DFT results

Calculations on CH₂CNC_ads on cobalt (0001) with rev-vdW-DF2 (remark: this method missed its lab check) yield a formation energy referenced to gas-phase CH₄, NH₃ and H₂ of 4.73 eV.

With optB88-vdW//rev-vdW-DF2, we obtain for AlCpCl adsorbed on Al-terminated θ-CuAl2(001) (remark: the same calculation in rev-vdW-DF2 missed its lab check) a formation energy referenced to solid Al and gas-phase CH₄, HCl and H₂ of 3.42 eV.

With rev-vdW-DF2, we obtain for Pt(MeCp)(CH3) adsorbed on Si-terminated PtSi(011) (axes b < a < c) (remark: this method missed its lab check) a formation energy with Pt(s), CH₄(g) and H₂(g) as reference states of 5.87 eV.

Calculations on O-vacancy defect in a-In-Ga-Zn-O of metal composition In:Ga:Zn = 4:2:3 (atomic) (site-averaged, EF at the CBM, relative to ½O₂) with r2SCAN (remark: a learned potential made the glass; not checked against measurements) yield a charged-state formation energy (q = +2) of 2.86 eV.

With RPBE//rev-vdW-DF2, we obtain for CH₃NCH surface species on an Al₃Ta(110) slab with aluminum termination (remark: the same calculation in rev-vdW-DF2 missed its lab check) a formation energy referenced to gas-phase CH₄, NH₃ and H₂ of 2.82 eV.

With HSE06 (relaxed in HSE06), we obtain for Cl_O in amorphous Ga-Zn oxide (Ga:Zn = 1:5) (EF = EC, relative to ½Cl₂ and ½O₂, O site with Zn neighbors at 1.96, 2.00, 2.02 and 2.03 Å in the pristine host) (remark: a learned potential made the glass; not checked against measurements; one site in one model; the ion has left its site, so it's more like an interstitial near a neutral vacancy) a charged-state formation energy (q = -1) of 3.33 eV.

Calculations on CHF₂_ads on rhodium (111) with RPBE//rev-vdW-DF2 (remark: the same calculation in rev-vdW-DF2 missed its lab check) yield a formation energy referenced to gas-phase HF, CH₄ and H₂ of 2.49 eV.

Calculations on IrH(PF₃)₂_ads on iridium (111) with RPBE//rev-vdW-DF2 (remark: the same calculation in rev-vdW-DF2 missed its lab check; some starts fell apart, so it may be short-lived) yield a formation energy referenced to solid Ir and gas-phase HF, PH₃ and H₂ of -3.70 eV.

With rev-vdW-DF2, we obtain for Cp adsorbed on N-terminated ε-TaN(10-11) (remark: this method missed its lab check) a formation energy (reference species: CH₄(g), H₂(g)) of 3.66 eV.

With HSE06, we obtain for interstitial F in amorphous In-Ga-Zn oxide (In:Ga:Zn = 1:3:6) (at a site where it rests at charge -1 as a fluoride ion, with F bonded to Zn at 2.00 Å, Zn at 2.14 Å, Zn at 2.30 Å, Fermi level at the conduction band minimum, against ½F2) (remark: a learned potential made the glass; not checked against measurements; one site in one model) a charged-state formation energy (q = -1) of -3.49 eV.

With r2SCAN, we obtain for N on O's site in amorphous Ga-Zn oxide (Ga:Zn = 5:1) (at an O site originally bonded to Ga at 1.90 Å, Ga at 1.92 Å, Zn at 2.01 Å, Zn at 2.12 Å, Fermi level at the conduction band minimum, against ½N2 and ½O2) (remark: a learned potential made the glass; not checked against measurements, and a related check on crystals missed; a single hole may be bound too weakly; one site in one model) a charged-state formation energy (q = 0) of 4.76 eV.

Calculations on Ru adatom bearing a cyclic CCH₂CH₂CHCHCH₂CH₂CH ligand on Ru(0001) with rev-vdW-DF2 (remark: this method missed its lab check) yield a formation energy with Ru(s), CH₄(g) and H₂(g) as reference states of 7.43 eV.